When a Ga atom (bonded to O of the surface) of reacted GaMe (split into GaHO (with OH from the slab, with no bond to the surface) and CH3 (on Si)) on (101) surface of α-cristobalite SiO2 with a single-silanol density of 4.9 nm⁻² (surface coverage 0.61 nm⁻²) is calculated with r²SCAN ΔSCF on r²SCAN+rVV10 geometries (remark: not checked against measurements; other products may be lower), the core-level Ga 2p3/2 binding-energy shift (relative to Ga bonded to C in gaseous GaMe) is -0.36 eV, the initial-state part of the Ga 2p3/2 shift (relative to Ga bonded to C in gaseous GaMe) is 0.21 eV and the final-state (screening) part of the Ga 2p3/2 shift (relative to Ga bonded to C in gaseous GaMe) is -0.57 eV.